Q: What does rev-vdW-DF2//r2SCAN+rVV10 give for the removal of one surface atom as MgCl2(g) on originally bare MgO(100) in which 5.7 O per nm² were replaced by 2 Cl apiece (periodic surface cell, 1.41 nm² in area) (remark: not checked against measurements; a rebuilt layer, which a real surface needn't reach; an upper bound)?
A: The energy required for removal at the least strongly held site found, any ligands being taken from the surface is 2.93 eV.

Q: What does r2SCAN+rVV10 give for the reaction Ge-S + HF → Ge-F + H-S of one molecule with one Ge-S bond in a-GeS2 (single typical site: bond length 2.23 Å, Ge under attack with 4 S neighbors, departing S with 2 Ge neighbors and a bond angle of 109°) (remark: this method missed its lab check on reaction energies; a learned potential made the glass)?
A: The reaction energy ΔE referenced to the isolated molecule and the bare glass, negative if favorable is 0.19 eV.